Within PBEsol, a (001) slab of Rh2B (thickness ≈ 8 Å, Au substituted for the outermost Rh) is found to have a DOS near E_F (about ±0.2 eV) of 0.526 states/eV per atom.

Within r²SCAN+rVV10, Si substituting for Ga in In3GaAl2N6 in R3 (1 in 4) (remark: doubtful: it includes the strain energy of another functional's geometry) is found to have an energy of substitution of -0.05 eV.

Within HSE06, a neutral vacant Yb site in MgCu2-type YbFe2 (calculated in a cell of 24 atoms) is found to have a DOS spin polarization near E_F of -57.57 %, a cell spin magnetic moment of 42.61 μB and a largest on-site spin moment of 3.034 μB.

Within PBEsol+DMFT, Hf4FeZn in P4/mmm, No. 123 is found to have a max. long-lived d moment (PM state) of 0.340 μB, a maximum equal-time d-shell moment of 1.690 μB and a quasiparticle mass enhancement of 1.169.

Within LDA, Ca2Zn3Al in P63/mmc, No. 194 (remark: doubtful: it includes the strain energy of another functional's geometry) is found to have a ΔE_f of -0.30 eV atom⁻¹.

Within LDA, the (100) surface of Cs2GeI4 in I4/mmm, No. 139 (thickness t = 11.6 Å) is found to have an E_vac − E_CBM of 3.71 eV.

Within rVV10, V4Se7S in P3m1 is found to have a volumetric mass density of 5.323 g/cc, an avg. NN distance r_NN of 2.440 angstrom, a lattice constant a of 6.862 angstrom, a lattice parameter c of 6.034 angstrom, an average nearest-neighbor distance around Se (CN = 3) of 2.533 angstrom and an average nearest-neighbor distance around S (CN = 3) of 2.346 angstrom.

Within SevenNet-l3i5 (machine-learned potential), NiAg5Au2In16 in I222, No. 23 is found to have an average volume per atom of 22.8 A^3/atom.

The (11-20) surface of Sr3Ni3Ga4 in R3m, No. 160 (thickness t = 20.5 Å) was studied in r²SCAN+rVV10, where its work function φ equals 3.02 eV.

Within PBEsol, RuRhAl12 in Amm2, No. 38 is found to have a DOS near E_F (about ±0.4 eV) of 0.321 states/eV per atom.

A 2D sheet of Sb6SSe3Te5 in Cm, No. 8 (1-layer slab) was studied in HISS, where its theoretical direct band gap equals 1.339 eV.

ScHf2N3 in P-3m1, No. 164 was studied in PET-OMat-S (machine-learned potential), where its G_H equals 155.1 GPa, its Hill-averaged Young's modulus equals 380.7 GPa, its elastic stiffness c11 equals 434.9 GPa, its elastic stiffness c12 equals 126.5 GPa, its elastic stiffness c13 equals 138.6 GPa and its elastic stiffness c33 equals 415.5 GPa.